Calculated properties

Crystal  Symmetry  System  Functional  Ionization energy [eV]
InAlPAs  R3m  (11-20) surface, 4.1 Å film  DFT (r2SCAN)  5.78